DFT results

Ga2Al2NAs2P in Cm by PBE -> formation energy referenced to the Cm phases of Ga$_{2}$Al$_{2}$NP$_{3}$ and Ga$_{2}$Al$_{2}$NAs$_{3}$ 22.46 meV atom⁻¹
Ga2Al2NAsP2 in Cm by PBE -> formation energy referenced to the Cm phases of Ga$_{2}$Al$_{2}$NP$_{3}$ and Ga$_{2}$Al$_{2}$NAs$_{3}$ -9.116 meV atom⁻¹